Simulation summary

Ca2Zn3Ga5 in P-4m2 was studied in r²SCAN, where its bulk modulus K equals 64 GPa.